Task: estimate the HSE06 result for AuIn3O6 [#2].
Answer: theoretical least direct gap 3.01 eV

Task: estimate the HSE06 result for SiSe (silicon monoselenide) [#62].
Answer: theoretical least direct gap 0.85 eV

Q: What does HSE06 give for Na2Ge(OH)6 (sodium hexahydroxogermanate) [#148]?
A: The theoretical least direct gap is 6.27 eV and the theoretical band gap with spin-orbit coupling is 6.26 eV.

Task: estimate the HSE06 result for Mg2Ga2Se5 [P-3m1].
Answer: theoretical least direct gap 1.38 eV

Task: estimate the HSE06 result for Be2SnSiAs4 [#82].
Answer: theoretical least direct gap 1.69 eV

Task: estimate the r2SCAN+U result for CaFeV(P2O7)2 [#1].
Answer: theoretical least direct gap 1.34 eV

Q: What does HSE06 give for ordered Ga0.2Al0.8Sb [#82]?
A: The theoretical least direct gap is 1.92 eV.
When Ga0.2Al0.8Sb (alloy, F-43m) is measured, the band gap is 1.49 eV (300 K, cast ingot, p-type 8.6e17 to 2.8e18 cm-3, optical).

Task: estimate the PBE0 result for BaTe3 (barium tritelluride) [#113].
Answer: theoretical least direct gap 2.24 eV, density 6.04 g/cm³ and energy above competing phases 10 meV/atom

Q: What does r²SCAN give for KBaBO3 [#12]?
A: The theoretical least direct gap is 4.16 eV.

Q: What does HSE06 give for ternary skutterudite Ge3Ir2Se3?
A: The theoretical least direct gap is 1.40 eV.

Task: estimate the HSE06 result for zinc gallate spinel.
Answer: theoretical least direct gap 4.56 eV and theoretical band gap with spin-orbit coupling 4.36 eV

Q: What does HSE06 give for Sr4GeAs4 [#218]?
A: The theoretical least direct gap is 1.41 eV and the theoretical band gap with spin-orbit coupling is 1.30 eV.

Task: estimate the r2SCAN+rVV10 result for HfZr2N4 [#63].
Answer: theoretical least direct gap 0.44 eV

Task: estimate the HSE06 result for chalcopyrite BeSiAs2.
Answer: theoretical least direct gap 1.66 eV

Task: estimate the HSE06 result for AgCuHgGeSe4 [#82].
Answer: theoretical least direct gap 0.42 eV and theoretical band gap with spin-orbit coupling 0.34 eV

Q: What does HSE06 give for paraelectric tin thiohypodiphosphate?
A: The theoretical least direct gap is 2.40 eV.

Q: What does HSE06 give for LiSiS2 [#13]?
A: The theoretical least direct gap is 3.77 eV.

Task: estimate the HSE06 result for Ag3BiTe3 [R-3].
Answer: theoretical least direct gap 1.40 eV

Task: estimate the HSE06 result for LiPmTe2 [R-3m] (remark: 4f levels left out).
Answer: theoretical least direct gap 2.64 eV and theoretical band gap with spin-orbit coupling 1.11 eV

Task: estimate the HSE06 result for CaIn2F8 [C2/m].
Answer: theoretical least direct gap 6.75 eV

Task: estimate the HSE06 result for RbPO3 [P21/c].
Answer: theoretical least direct gap 7.15 eV

Task: estimate the HSE06 result for AgMg2InTe4 [Pmn21].
Answer: theoretical least direct gap 2.07 eV

Q: What does HSE06 give for Ag2CuAsS4 [#7]?
A: The theoretical least direct gap is 1.37 eV.

Q: What does HSE06 give for MgZnTeSe [#29]?
A: The theoretical least direct gap is 2.78 eV.

Q: What does HSE06 give for clinopyroxene NaScGe2O6?
A: The theoretical least direct gap is 5.70 eV and the theoretical band gap with spin-orbit coupling is 5.63 eV.

Q: What does HSE06 give for ordered Hf0.75Zr0.25O2 [#3]?
A: The theoretical least direct gap is 6.25 eV and the theoretical band gap with spin-orbit coupling is 6.22 eV.

Q: What does r²SCAN give for KCuS [#62]?
A: The theoretical least direct gap is 1.97 eV.

Task: estimate the HSE06+D3 result for Ga4SnSb2Te [I-42m].
Answer: theoretical least direct gap 1.00 eV, theoretical band gap with spin-orbit coupling 0.78 eV, density 5.67 g/cm³ and energy above competing phases 25 meV/atom

Task: estimate the HSE06 result for AgPt2Se3 [#164].
Answer: theoretical least direct gap 0.88 eV, theoretical band gap with spin-orbit coupling 0.56 eV, density 9.64 g/cm³ and energy above competing phases -11 meV/atom

Task: estimate the HSE06 result for CdFeO4 [#13].
Answer: theoretical least direct gap 1.47 eV

Q: What does HSE06 give for Cd4In2O7 [#194]?
A: The theoretical least direct gap is 1.37 eV.

Task: estimate the r2SCAN+U+rVV10 result for CsCoO2 [#14].
Answer: theoretical least direct gap 1.80 eV